{"compound": "Rb5CsC2O6F2", "space_group": "Pm", "method": "r²SCAN+D3(BJ)-ATM", "remark": "doubtful: it includes the strain energy of another functional's geometry", "E_form [eV/atom]": -2.15}
{"compound": "dicalcium silicate", "space_group": "P2_1/m", "method": "r2SCAN", "remark": "doubtful", "hole conductivity effective mass (directional harmonic mean) [m_e]": 2.933}
{"compound": "Ag2Cu3Al2", "space_group": "C2/m", "system": "-3% uniaxial strain along [001]", "method": "HSE12", "cell volume per atom [Å³ per atom]": 14.2}
{"compound": "CaRbH2F", "space_group": "P4/mmm", "system": "+1.6% uniaxial strain along [100], other dimensions held", "method": "N12", "remark": "without LO-TO splitting", "top zone-centre optical mode [cm⁻¹]": 1094}
{"compound": "SnSrTe2", "space_group": "Cm", "method": "r2SCAN", "computed electronic band gap [eV]": 0.97}
{"compound": "barium orthogermanate", "space_group": "I4/mmm", "system": "-1% uniaxial strain along [001]", "method": "rigid-ion Morse (force field)", "remark": "without LO-TO splitting", "top zone-centre optical mode [cm⁻¹]": 678}
{"compound": "MoV2TiO6", "space_group": "R3", "system": "+2.4% biaxial strain in the (11-20) plane, other dimensions held", "method": "PET-OMat-S (machine-learned potential)", "strain energy [meV atom⁻¹]": 12.49, "average in-plane normal stress (+ tensile, − compressive) [GPa]": 7.546}
{"compound": "Zn2PtAg", "space_group": "P4/mmm", "method": "HISS+SOC", "remark": "doubtful", "Fermi-surface average of v_F [10⁵ m/s]": 12.93}